Simulation summary

Ga5AlN3As3 (P3m1), Sn substituting for Ga (site 5 of 5), 1 in 15 by DFT-PBEsol → density of states within about 0.4 eV of the Fermi level 0.142 states/eV per atom
(110) SnAu surface (No. 221), 14.8 Å thick film by DFT (LDA) → density of states within about 0.2 eV of the Fermi level 0.444 states/eV per atom
WAgCu, (100) film, about 11 Å thick, with Ni for the outermost Ag by DFT-PBEsol → theoretical band gap 0.00 eV
Ba2Sr2Zn, (001) film, approximately 13 Å thick, indexed in the ordered unit cell, with Eu on the outermost Sr sites by DFT (r2SCAN) → net magnetic moment 3.12 μB per atom
(0001) Ba3MnN3 surface (No. 176), 10.9 Å thick film by DFT (r2SCAN) → work function 2.50 eV
Sr3Al2Ge4 (C2/m), (110) surface, 7.9 Å film by hybrid DFT (HSE06) → ionization potential 3.03 eV
(110) Sc4Ni2GaGe4 surface (No. 12), 11.4 Å thick film by DFT (r2SCAN) → density of states within about 0.2 eV of the Fermi level 0.557 states/eV per atom
Cs2LiTlCl6 (No. 225) by hybrid DFT (HSE06) → theoretical widest gap near the Fermi level 3.424 eV, theoretical gap between filled and empty levels 2.860 eV